Computed values

SrMgZn2Ga [Imm2, orthorhombic] | DFT (PBEsol) | mean atomic volume: 21.3 Å³/atom
GaAl3P3Sb [Pmm2] | WC (remark: doubtful) | electron effective mass m*: 0.30 mₑ
β-beryllium oxide, +2.4% biaxial strain in (001), no Poisson relaxation | PET-OMat-S+D3(BJ) (machine-learned potential) | elastic strain energy: 11.78 meV per atom | mean in-plane stress (negative in compression): 10.61 GPa
1T-VTe2 [P-3m1], -1.5% biaxial strain in the (0001) plane | HSE06+D3(BJ) | theoretical bandgap: 0.00 eV